DFT-PBEsol predicts that tetragonal Cu2CaGeTe4 (space group I-42m, #121) (-2.4% biaxial strain in the (100) plane, other dimensions held) has a total energy per atom referenced to zero strain of 10.44 meV atom⁻¹ and a mean in-plane stress σ∥ (positive = tensile) of -2.463 GPa.